Simulation summary

r²SCAN+rVV10 gives substitutional Si on the S site (Si_S) in 2H-niobium disulfide (substituted fraction x = 1/16) a DOS near EF (about ±0.4 eV) of 0.443 states/eV per atom.
r²SCAN+SOC gives Y3AgZn2 (101) in P4/mmm (film 10.1 angstroms in thickness) a DOS near EF (about ±0.2 eV) of 0.908 states/eV per atom.
r2SCAN meta-GGA gives substitutional Sn on the Sb site (Sn_Sb) (site 4 of 6) in In5Ga2AsSb6 in Cm (doped with 16.7% tin) a length of lattice vector a of 19.84 Å, a unit cell dimension b of 4.433 Å, a c-axis length of 11.08 Å and a relative change in mean atomic volume of -0.208 %.
BEEF-vdW predicts that substitutional As on the Co site (As_Co) in V3Co in Pm-3n (substituted fraction x = 1/8) has an energy of substitution of -0.60 eV.
HSE06 hybrid DFT predicts that Cd on a lattice site (Cd_Zn) (site 1 of 2) in zinc in R-3m (doped with 16.7% cadmium) has a DOS near EF (about ±0.4 eV) of 0.221 states/eV per atom.
TASK gives NaLi2Lu3Rh3Sb3 in Imm2 a harmonic average of the effective mass of holes over crystal directions of 0.172 m_e.
EAM (force field) gives Ta2W4Mo (010) in Cm (film 4.5 angstroms in thickness) a surface energy γ of 2.35 J/m^2.
HSE06 hybrid DFT predicts that substitutional N on the S site (N_S) (site 2 of 3) in enargite Cu3AsS4 (substituted fraction x = 1/16) has an energy of substitution of 2.69 eV.
r2SCAN meta-GGA predicts that SrHfSb2 in R-3m has a DOS near EF (about ±0.4 eV) of 0.188 states/eV per atom.
r2SCAN meta-GGA gives substitutional Nb on the Zr site (Nb_Zr) (site 2 of 3) in Zr3W3Al2C4 in P3m1 (substituted fraction x = 1/12) an energy of substitution of 0.43 eV.
r2SCAN meta-GGA predicts that the (100) surface of Sc2PdZn6 in C2/m (9.0 Å film) has a work function of 3.68 eV.
r2SCAN meta-GGA gives NiPt (001) in I4_1/amd (film 5.7 angstroms in thickness) (remark: doubtful) a surface energy γ of 2.23 J/m^2.